DFT results

HMnNiO₃ (Cmc2₁) by r²SCAN+U => average on-site force constant of Ni 221 N/m, average on-site force constant of Mn 329 N/m, average on-site force constant of O 263 N/m, average on-site force constant of H 208 N/m